First-principles data

Formula; System; Theory; Remark; Result
NH3/β-Si3N4(10-10) (clean surface); adsorbed as the whole molecule, 0.76 per square nanometre; rev-vdW-DF2//r2SCAN+rVV10; not checked against measurements; adsorption energy, defined as E(adsorbate/surface) − E(surface) − E(free adsorbate) -2.04 eV
atomic N adsorbed on α-quartz SiO2(0001) with 9.7 geminal silanols per nm²; coverage of 0.70 nm⁻²; rev-vdW-DF2//r2SCAN+rVV10; "the same calculation in r2SCAN+rVV10 missed its lab check; at best metastable, as a reacted form is lower in r2SCAN+rVV10"; "adsorption energy, defined as E(adsorbate/surface) − E(surface) − E(free adsorbate) -0.10 eV; binding energy relative to ½ N2 (negative = more stable than ½ N2) 5.06 eV"
C2H4 adsorbed on Rh(211); -; rev-vdW-DF2; this method missed its lab check; "energy of adsorption (negative = exothermic) -1.63 eV; energy of formation from CH4(g) and H2(g) 0.73 eV"
TiBr4 on clean Si(100)-p(2×2) with buckled dimers; adsorbed as the whole molecule, 0.85 per square nanometre; HSE06-D3//r2SCAN+rVV10; "the same calculation in r2SCAN+rVV10 missed its lab check; partly dissociated, with a bond stretched by over 18%; the gap nearly closes, so it's sensitive to the cell and method; at best metastable, as a reacted form is lower in r2SCAN+rVV10"; adsorption energy, defined as E(adsorbate/surface) − E(surface) − E(free adsorbate) -2.93 eV
MeSO3H adsorbed on amorphous Al2O3 with 7.2 OH per nm²; coverage 0.90 per nm², intact; ωB97M-V//r2SCAN+rVV10; "not checked against measurements; one small patch, and a learned potential made the glass; the surface is metastable, as it has a lower form; at best metastable, as a reacted form is lower in r2SCAN+rVV10"; adsorption energy, defined as E(adsorbate/surface) − E(surface) − E(free adsorbate) -1.41 eV
WF6(ads) on freestanding ML-WSe2; adsorbed as the whole molecule, 0.66 per square nanometre; HSE06-D3//r2SCAN+rVV10; "not checked against measurements; the gap nearly closes, so it's sensitive to the cell and method"; adsorption energy, defined as E(adsorbate/surface) − E(surface) − E(free adsorbate) -0.47 eV
Co(CO)3(NO) adsorbed on bare W(110); coverage 0.88 per nm², intact; r2SCAN+rVV10; this method missed its lab check; adsorption energy, defined as E(adsorbate/surface) − E(surface) − E(free adsorbate) -6.14 eV
atomic F adsorbed on Ni-terminated δ-Ni2Si(100) (axes b < a < c); -; optB88-vdW//rev-vdW-DF2; the same calculation in rev-vdW-DF2 missed its lab check; "energy of adsorption (negative = exothermic) -4.71 eV; energy of formation from HF(g) and H2(g) -0.92 eV"
MoF6 adsorbate on a bare m-HfO2(-111) slab; adsorbed as the whole molecule, 0.76 per square nanometre; HSE06-D3//r2SCAN+rVV10; "not checked against measurements; at best metastable, as a reacted form is lower in r2SCAN+rVV10"; adsorption energy, defined as E(adsorbate/surface) − E(surface) − E(free adsorbate) -2.67 eV
adsorbed HfCl4 on hydroxylated anatase-TiO2(001), 4.7 terminal OH/nm²; adsorbed as the whole molecule, 0.78 per square nanometre; RPBE-D3//r2SCAN+rVV10; "not checked against measurements; the real surface's reconstruction is left out"; adsorption energy, defined as E(adsorbate/surface) − E(surface) − E(free adsorbate) -0.51 eV
NH3 on Ge(100)-(2×1) bearing an OH–H pair on every dimer in the same-side (non-alternating) arrangement along the row; adsorbed as the whole molecule, 0.78 per square nanometre; ωB97M-V//r2SCAN+rVV10; not checked against measurements; adsorption energy, defined as E(adsorbate/surface) − E(surface) − E(free adsorbate) -0.60 eV
HexSH adsorbed on bare α-MoO3(010); adsorbed as the whole molecule, 0.77 per square nanometre; RPBE-D3//r2SCAN+rVV10; "not checked against measurements; the gap nearly closes, so it's sensitive to the cell and method"; adsorption energy, defined as E(adsorbate/surface) − E(surface) − E(free adsorbate) -0.51 eV
atomic Cl adsorbed on GaN(10-10), with one NH2 on each top Ga and one H on each top N; coverage 1.01 per nm²; rev-vdW-DF2//r2SCAN+rVV10; not checked against measurements; "adsorption energy, defined as E(adsorbate/surface) − E(surface) − E(free adsorbate) -1.62 eV; binding energy relative to ½ Cl2 (negative = more stable than ½ Cl2) -0.20 eV"
H2 adsorbed on RhAl(110) exposing both Al and Rh atoms; -; r2SCAN+rVV10//rev-vdW-DF2; the same calculation in rev-vdW-DF2 missed its lab check; energy of adsorption (negative = exothermic) -0.71 eV
AlCl3 adsorbed on a bare TiSi2 (C54) (001) slab; adsorbed as the whole molecule, 0.64 per square nanometre; rev-vdW-DF2; "not checked against measurements; the thin slab distorts; counts from the monomer, though the vapour can be largely dimers; the surface is metastable, as it has a lower form; at best metastable, as a reacted form is lower in r2SCAN+rVV10; a bond of the surface opens"; adsorption energy, defined as E(adsorbate/surface) − E(surface) − E(free adsorbate) -2.84 eV
SiH3OCH3 on Si-terminated TaSi2(10-12); -; rev-vdW-DF2; this method missed its lab check; "energy of adsorption (negative = exothermic) -1.19 eV; ΔEf [CH4(g)/H2O(g)/SiH4(g)/H2(g) reference] -0.71 eV"